First-principles data

crystal & space group & system & method & remark & result \\
\hline
Na$_2$CuBiF$_6$ & P4/mmm & - & PBE+D3 & - & density of states within about 0.2 eV of the Fermi energy 0.117 states/eV per atom \\
AuGaSSe & R3m & on the lattice of AuInSSe & PBE+D3(BJ) & - & density of states within about 0.2 eV of the Fermi energy 0.148 states/eV per atom \\
TaRuZn$_2$ & Fm$\bar{3}$m & - & DFT-PBE & - & density of states within about 0.2 eV of the Fermi energy 0.431 states/eV per atom; Fermi-surface average of v$_F$ 4.941 10⁵ m/s \\
RuAl3 & R-3m & - & DFT-r2SCAN & - & density of states within about 0.2 eV of the Fermi energy 0.410 states/eV per atom; Fermi-surface average of v$_F$ 8.272 10⁵ m/s \\
BaCaNb$_2$O$_6$ & P4/mmm & - & LAK & doubtful & density of states within about 0.2 eV of the Fermi energy 0.257 states/eV per atom \\
CuTlO2 & R-3m & on the lattice of NaTlO2 & PW91 & - & density of states within about 0.2 eV of the Fermi energy 0.630 states/eV per atom; Fermi-surface average of v$_F$ 2.210 10⁵ m/s \\
Ag$_7$Cd & Cmmm & - & DFT (LDA) & - & density of states within about 0.2 eV of the Fermi energy 0.254 states/eV per atom \\
SrZn$_2$Ge$_2$ & I4/mmm & at 0.5 GPa & r2SCAN+D3(BJ) & - & density of states within about 0.2 eV of the Fermi energy 0.186 states/eV per atom \\
Cu$_5$NiSn$_2$ & Amm2 & -3% biaxial strain in the (010) plane & DFT (LDA) & - & density of states within about 0.2 eV of the Fermi energy 0.385 states/eV per atom; average in-plane stress (tensile positive) -5.682 GPa \\
Hf$_2$SiO & R$\bar{3}$m & - & DFT-PBE & doubtful & density of states within about 0.2 eV of the Fermi energy 0.248 states/eV per atom \\
InAl$_3$C$_3$ & P$\bar{6}$m2 & +1.5% uniaxial strain along [1-100] & LAK & - & density of states within about 0.2 eV of the Fermi energy 0.160 states/eV per atom \\
RuNiBi2 & P-3m1 & +0.8% biaxial strain in the (0001) plane & DFT-PBE & - & density of states within about 0.2 eV of the Fermi energy 0.737 states/eV per atom; energy relative to the unstrained structure 1.172 meV per atom; average in-plane stress (tensile positive) 1.174 GPa \\
VTaC2 & P4/mmm & - & DFT-r2SCAN & - & density of states within about 0.2 eV of the Fermi energy 0.486 states/eV per atom; Fermi-surface average of v$_F$ 5.387 10⁵ m/s; G$_{VRH}$ 229.4 GPa; Hill-averaged Young's modulus 556.4 GPa; c$_{11}$ 628.9 GPa; c$_{12}$ 216.8 GPa \\
FeCo$_2$Ni & P4mm & - & revTPSS & - & density of states within about 0.2 eV of the Fermi energy 0.791 states/eV per atom; Fermi-surface average of v$_F$ 3.569 10⁵ m/s; spin polarisation in the vicinity of the Fermi level -61.36 %; largest local spin magnetic moment μ$_{spin}$ 2.654 μB \\
Ni3Ag2CuSn2 & Pmm2 & +3% biaxial strain in the (001) plane & AM05 & - & density of states within about 0.2 eV of the Fermi energy 0.493 states/eV per atom \\
MoC2 & P6222 & - & DFT-PBE & - & density of states within about 0.2 eV of the Fermi energy 0.372 states/eV per atom \\
TaNbCSi & R3m & - & DFT (LDA) & - & density of states within about 0.2 eV of the Fermi energy 0.654 states/eV per atom \\
C54 TiSi$_2$ & Fddd & at 2.5 GPa & DFT-r2SCAN & - & density of states within about 0.2 eV of the Fermi energy 0.337 states/eV per atom \\
CuPdSn & I4/mmm & - & WC+SOC & - & density of states within about 0.2 eV of the Fermi energy 0.374 states/eV per atom \\
WMoO4 & Cmmm & at 8 GPa & DFT-PBE & - & density of states within about 0.2 eV of the Fermi energy 0.295 states/eV per atom \\
VNbS$_4$ & P$\bar{6}$m2 & - & vdW-DF-cx & - & density of states within about 0.2 eV of the Fermi energy 0.656 states/eV per atom; largest local spin magnetic moment μ$_{spin}$ 0.969 μB \\
Cs$_2$AuBiI$_6$ & P4/mmm & - & revPBE & doubtful & density of states within about 0.2 eV of the Fermi energy 0.198 states/eV per atom \\
TiNbGe$_4$ & F222 & - & DFT-r2SCAN & - & density of states within about 0.2 eV of the Fermi energy 0.335 states/eV per atom \\
CoNiGeSi & P21 & +1.2% uniaxial strain along [100] & DFT-PBE & - & density of states within about 0.2 eV of the Fermi energy 0.477 states/eV per atom; energy relative to the unstrained structure 0.839 meV per atom; applied uniaxial stress (σ > 0 for tension) 1.867 GPa \\
VTiC$_2$ & P$\bar{6}$m2 & - & MS2 & - & density of states within about 0.2 eV of the Fermi energy 0.438 states/eV per atom; Fermi-surface average of v$_F$ 4.556 10⁵ m/s \\
Sb2AlAs3 & P3m1 & on the lattice of In2AlAs3 & PBE+D3(BJ) & - & density of states within about 0.2 eV of the Fermi energy 0.413 states/eV per atom \\
GaGeSbSe$_4$ & I$\bar{4}$m2 & - & revPBE & - & density of states within about 0.2 eV of the Fermi energy 0.283 states/eV per atom \\
PbLaAl$_2$O$_6$ & R32 & - & SCAN & - & density of states within about 0.2 eV of the Fermi energy 0.241 states/eV per atom \\
SbAs$_7$ & Pm & +0.5% biaxial strain in the (100) plane & PBE+D3 & doubtful & density of states within about 0.2 eV of the Fermi energy 0.095 states/eV per atom \\
ZrSi & Fm$\bar{3}$m & on the lattice of ZrAs & DFT-PBE & - & density of states within about 0.2 eV of the Fermi energy 0.259 states/eV per atom; Fermi-surface average of v$_F$ 4.288 10⁵ m/s; G$_{VRH}$ 42.90 GPa; Hill-averaged Young's modulus 112.2 GPa; c$_{11}$ 225.6 GPa; c$_{12}$ 32.65 GPa \\
GaAlNAs & Pmm2 & - & DFT-r2SCAN & - & density of states within about 0.2 eV of the Fermi energy 0.118 states/eV per atom \\
RbTl$_2$Bi & Fm$\bar{3}$m & - & DFT-PBEsol & - & density of states within about 0.2 eV of the Fermi energy 0.206 states/eV per atom; Fermi-surface average of v$_F$ 6.575 10⁵ m/s \\